Simulation summary

According to ωB97M-V//ωB97X-D3(BJ), the reactant-side complex (gas-phase protolysis, RhCl(CO)2 + CH3CH2OH → Rh(CH3CH2O)(CO)2 + HCl) (multiplicity: singlet) (remark: not checked against measurements) has an enthalpy at 298 K with respect to the infinitely separated reactants of -123.8 kJ/mol.
At the CCSD(T)//ωB97X-D3(BJ) level, the gas-phase dissociative electron attachment e⁻ + Hf(NMe2)(OEt) → Hf(OEt) + NMe2⁻ (remark: not checked against measurements) shows a 0 K thermochemical threshold energy of 3.46 eV.
At the LAK on r2SCAN geometries level, an H atom (neighbours Zn at 1.64 Å (which has 3 O), Zn at 1.66 Å (3 O); nearest O at 2.48 and 2.77 Å) at an O vacancy holding one H (charge -1; as H on metal; the missing O was bonded to 1 In, 1 Ga and 2 Zn; nearest metals Zn at 1.8 Å, Zn at 1.9 Å, Ga at 2.1 Å, In at 2.4 Å and In at 3.4 Å) in amorphous 2:3:1 indium-gallium-zinc oxide (remark: such values missed their lab check, which had only other elements; a learned potential made the glass; metals trap two of the electrons, and in HSE06 such forms are almost never as stable as charge +1; the sign means little, as η is near 1) shows a ²H NMR quadrupolar coupling parameter C_Q of -0.045 MHz and an EFG asymmetry parameter η of 0.87.
According to transition-state theory on r2SCAN+rVV10, the reaction Hf-O + NH3 → Hf-NH2 + H-O of one molecule with one Hf-O bond in amorphous HfAl2O5 (at one 2.12 Å bond picked as typical, with the attacked Hf bonded to 6 O, and the leaving O to 2 Al and 1 Hf at angles of 117° and 132° to the bond) (remark: not checked against measurements; a learned potential made the glass; other bonds change too; the search is unsure in glasses with a metal; the attacked bond doesn't fully break; no tunnelling or back reaction) has a log₁₀ k_eff (effective rate per bond in s⁻¹, equilibrium with 1 bar gas, 400 °C) of -14.6 and a log₁₀ k_eff (effective rate per bond in s⁻¹, equilibrium with 1 bar gas, 900 °C) of -6.4.
According to TASK, Pt on Si's site near the interface of pseudomorphic Si0.75Ge0.25 on Si(001) (1.9 Å into Si from interface 1, 4-fold Si-coordinated site) (remark: one site in one model) has a 0/-1 CTL relative to the Si0.75Ge0.25 VBM of 0.51 eV.
At the HSE06//r2SCAN+rVV10 level, a Mg adatom on bare InAs(110) (remark: the same calculation in r2SCAN+rVV10 missed its lab check on barriers; the adatom is metastable, as it's lower once it enters or rearranges the surface) shows an E_d (hopping, easiest direction) of 0.730 eV and an activation energy for adatom hopping in the second easiest direction of 1.093 eV.
According to optB88-vdW//rev-vdW-DF2, the reaction Co(CH2CHCH2)(CO)3(g) + 4 SiH3Cl(g) → CoSi2(s) + 2 SiCl2(g) + 3/2 C2H2(g) + 3 CO(g) + 7 H2(g) (remark: this method missed its lab check, putting depositions too far uphill) has a reaction energy (electronic) of 6.98 eV, a ΔG_rxn (200 °C, each gas at 1 bar) of 1.02 eV, a ΔG_rxn (300 °C, each gas at 1 bar) of -0.06 eV and a ΔG_rxn (400 °C, each gas at 1 bar) of -1.15 eV.
According to PBE0-D3(BJ)//ωB97X-D3(BJ), the reactant complex of the gas-phase reaction MoH2Cp2 + SiF(OSiH3)3 → MoH2CpF + Si(OSiH3)3(cyclo[CHCHCHCHCH]) (singlet; second reactant: a molecular model of a fluoride; surface modeled: silica) (remark: not checked against measurements) has an enthalpy at 298 K with respect to the infinitely separated reactants of -33.7 kJ/mol.
According to HISS, an N dangling bond (backed by two Si) with added H near the interface of Si3N4 on the polar faces of GaN (5.4 Å into the amorphous Si3N4 from interface 1, the Ga face, (0001), of GaN against Si3N4) (remark: one site in one model; shallow levels aren't counted; a lower structure may be missing; a form with H as a separate proton is probably lower) has a charge state stable throughout the band gap of GaN of 0.00 e.
At the HSE06 on r2SCAN geometries level, an O atom (bonded to 4 In at 2.08 to 2.24 Å) in a-InZnO (In:Zn = 5:1) (defect-free, melt-quenched sample 3) (remark: such values missed their lab check; a learned potential made the glass) shows a ¹⁷O C_Q of 1.14 MHz.
According to r2SCAN+rVV10, a rearranged form of bare monoclinic ZrO2(001), after replacing 5.6 O per nm² by S (periodic surface cell, 1.07 nm² in area) (remark: a rebuilt layer, which a real surface needn't reach; from a provisional projection) has a mean ICOHP per S–Zr bond, added S with 2 Zr neighbours of -4.67 eV and a mean S-Zr bond order (ICOBI) for added S bonded to 2 Zr of 0.94.
According to r²SCAN, an O atom (bonded to 1 In and 3 Zn; 3.41 Å from the defect) at interstitial H (charge +1; as a hydroxyl; nearest metals Zn at 2.4 Å, Zn at 2.6 Å, Zn at 2.6 Å, Zn at 2.8 Å and Zn at 2.9 Å) in a-InZnO (In:Zn = 1:5) (remark: such values missed their lab check; a learned potential made the glass; includes a lasting rearrangement of the glass) has a ¹⁷O C_Q of 1.92 MHz and an EFG asymmetry parameter η of 0.73.